Calculated properties

| Formula | Symmetry | Case | Theory | Remark | Result |
|---|---|---|---|---|---|
| L12 Pt3Zn | Pm-3m | (111) surface plane, 8.9-Å-thick slab | optB88-vdW | - | density of states within about 0.2 eV of the Fermi level 0.911 states/eV per atom |
| distorted 1T-NbTe2 | - | (010) surface plane, 5.4-Å-thick slab | DFT-PBE | - | density of states within about 0.2 eV of the Fermi level 0.737 states/eV per atom |
| BaSi | Cmcm | - | r²SCAN+D3(BJ) | - | density of states within about 0.2 eV of the Fermi level 0.239 states/eV per atom |
| Zr2NbN3 | P-3m1 | (10-10) surface plane, 11.0-Å-thick slab | DFT-PBE | - | density of states within about 0.2 eV of the Fermi level 0.456 states/eV per atom |
| W3Ni | Pm-3m | (111) surface plane, 4.5-Å-thick slab | DFT-PBEsol | - | density of states within about 0.2 eV of the Fermi level 1.133 states/eV per atom |
| Ca2AgGa | Amm2 | (010) surface plane, 4.1-Å-thick slab | DFT-PBEsol | - | density of states within about 0.2 eV of the Fermi level 0.730 states/eV per atom |
| ordered Mg0.25Cd0.75 | - | thin (111)-oriented layer, around 10 angstroms thick, outermost cadmium swapped out for indium | PBEsol+SOC | doubtful | density of states within about 0.2 eV of the Fermi level 0.360 states/eV per atom |
| EuMg2Bi2 | P-3m1 | - | r²SCAN+D4 | - | density of states within about 0.2 eV of the Fermi level 0.342 states/eV per atom; spin polarisation near the Fermi level 99.64 %; largest spin moment on one atom 6.587 μB |
| Ti2NbAl3 | P-3m1 | (10-10) surface plane, 7.8-Å-thick slab | DFT-PBE | - | density of states within about 0.2 eV of the Fermi level 0.875 states/eV per atom |
| CuSnO2 | P4mm | - | PBE+D2 | - | density of states within about 0.2 eV of the Fermi level 0.414 states/eV per atom; mean Fermi velocity 3.521 10⁵ m/s |
| TiS2 | P-3m1 | sheet, 1 layer | LDA (VWN) | doubtful | density of states within about 0.2 eV of the Fermi level 0.175 states/eV per atom |
| In4Sn | C2/m | - | PW91 | - | density of states within about 0.2 eV of the Fermi level 0.455 states/eV per atom |
| RuCoSi2 | P21 | - | DFT-r2SCAN | - | density of states within about 0.2 eV of the Fermi level 0.072 states/eV per atom; spin polarisation near the Fermi level 37.07 %; largest spin moment on one atom 1.020 μB |
| L10 NiPt | - | (110) surface plane, 3.8-Å-thick slab | LDA (VWN) | - | density of states within about 0.2 eV of the Fermi level 1.784 states/eV per atom; spin polarisation near the Fermi level -50.28 %; largest spin moment on one atom 0.799 μB |
| ZrTiS2Se2 | Pm | - | DFT-r2SCAN | doubtful | density of states within about 0.2 eV of the Fermi level 0.061 states/eV per atom |
| hcp Rh | P63/mmc | (0001) surface, 13.2 Å film | DFT-PBE | - | density of states within about 0.2 eV of the Fermi level 1.969 states/eV per atom |
| FeNiB2 | Pmc21 | (010) surface plane, 3.9-Å-thick slab | DFT (LDA) | doubtful | density of states within about 0.2 eV of the Fermi level 1.061 states/eV per atom |
| VTaO4 | Cmmm | - | DFT-PBE | - | density of states within about 0.2 eV of the Fermi level 0.511 states/eV per atom; spin polarisation near the Fermi level 95.90 %; largest spin moment on one atom 1.718 μB |
| Sn2GePb | P3m1 | (11-20) surface plane, 9.2-Å-thick slab | DFT-PBE | - | density of states within about 0.2 eV of the Fermi level 0.376 states/eV per atom |
| HfZrTiN3 | Imm2 | (010) surface, 9.0 Å film | DFT (LDA) | - | density of states within about 0.2 eV of the Fermi level 0.463 states/eV per atom |
| HfSe | P-6m2 | (11-20) surface, 5.2 Å film | DFT-PBEsol | doubtful | density of states within about 0.2 eV of the Fermi level 0.782 states/eV per atom |
| Hf3Si2 | P4/mbm | - | DFT-r2SCAN | - | density of states within about 0.2 eV of the Fermi level 0.625 states/eV per atom |
| Mo6C5 | C2/m | (110) surface, 8.8 Å film | DFT-PBEsol | - | density of states within about 0.2 eV of the Fermi level 0.462 states/eV per atom |
| AuAg3 | R-3m | (11-20) surface plane, 8.8-Å-thick slab | DFT-PBE | doubtful: the k-mesh, or the interpolation on it, may be too coarse | density of states within about 0.2 eV of the Fermi level 0.275 states/eV per atom |
| Ni3Sn-type Mg0.75Cd0.25 | - | (0001) surface plane, 7.7-Å-thick slab | DFT-PBE | - | density of states within about 0.2 eV of the Fermi level 0.564 states/eV per atom |
| EuSrO2 | P4/mmm | - | DFT-r2SCAN | doubtful | density of states within about 0.2 eV of the Fermi level 0.285 states/eV per atom; spin polarisation near the Fermi level 90.59 % |
| rutile-type WO2 | - | (110) surface plane, 14.0-Å-thick slab | DFT-PBE | - | density of states within about 0.2 eV of the Fermi level 0.329 states/eV per atom |
| 2H-Ag | - | (11-20) surface plane, 4.4-Å-thick slab | DFT (LDA) | doubtful | density of states within about 0.2 eV of the Fermi level 0.315 states/eV per atom |
| corundum-type Ti2O3 | R-3c | (0001) surface plane, 9.3-Å-thick slab | DFT (LDA) | - | density of states within about 0.2 eV of the Fermi level 1.048 states/eV per atom |
| PtPdSi2 | Pmn21 | (010) surface plane, 5.6-Å-thick slab | DFT-PBE | - | density of states within about 0.2 eV of the Fermi level 0.579 states/eV per atom |
| AuTlSe2 | I-4m2 | (100) surface plane, 5.5-Å-thick slab | DFT-PBEsol | - | density of states within about 0.2 eV of the Fermi level 0.717 states/eV per atom |
| MnP-type PtSi | - | (010) surface plane, 5.5-Å-thick slab | PW91 | - | density of states within about 0.2 eV of the Fermi level 0.408 states/eV per atom |